DFT results

[LDA] c-boron nitride, +3% uniaxial strain along [111]: lowest zone-centre optic mode frequency (negative when imaginary) = 983.0 cm⁻¹
[PBE] CsBa2AsBr2 (P-6m2), +1.5% biaxial strain in the (0001) plane, other dimensions held: lowest zone-centre optic mode frequency (negative when imaginary) = 25.54 cm⁻¹